DFT results

| Compound | Symmetry | System | Theory | Result |
|---|---|---|---|---|
| HfFeNO | R3m, No. 160 | - | MACE-MPA-0 (machine-learned potential) | elastic constant C11 331.1 GPa; elastic constant C12 155.5 GPa; elastic constant C13 131.8 GPa; elastic constant C33 311.1 GPa; elastic constant C44 -4.09 GPa |
| GeSe (germanium selenide) | - | sheet, ε_xx = +2.4%, other strain components zero, x ∥ shortest lattice vector | DFT-LDA | theoretical band gap 0.96 eV |